DFT results

YLa2SbP (Pmc21) was studied in AM05, where its density of states within about 0.2 eV of the Fermi level equals 0.914 states/eV per atom.

CrB-type ScSi (Cmcm) (at 8 GPa) was studied in LDA, where its density of states within about 0.2 eV of the Fermi level equals 0.522 states/eV per atom and its mean Fermi velocity equals 4.234 10⁵ m/s.

Within MS0, TiCo2Mo (I4/mmm) is found to have a density of states within about 0.2 eV of the Fermi level of 1.131 states/eV per atom and a mean Fermi velocity of 3.326 10⁵ m/s.

SiC (P-4m2) was studied in LDA, where its density of states within about 0.2 eV of the Fermi level equals 0.251 states/eV per atom.

NiCoGe2Si2 (R3m) was studied in PBEsol, where its density of states within about 0.2 eV of the Fermi level equals 0.225 states/eV per atom.

Sc2AuGa3 (P3m1) was studied in r²SCAN, where its density of states within about 0.2 eV of the Fermi level equals 0.228 states/eV per atom.

Within HSE06, FeMn2Nb (P4/mmm) (in the NbRu2Fe lattice) is found to have a density of states within about 0.2 eV of the Fermi level of 0.511 states/eV per atom, a spin polarisation near the Fermi level of -36.56 % and a largest spin moment on one atom of 3.549 μB.

Within vdW-DF-C09, CaIr2In2 (I4/mmm) (+2% uniaxial strain along [001]) is found to have a density of states within about 0.2 eV of the Fermi level of 0.472 states/eV per atom, an energy relative to the unstrained cell of 2.058 meV/atom and a uniaxial stress, positive in tension of 1.757 GPa.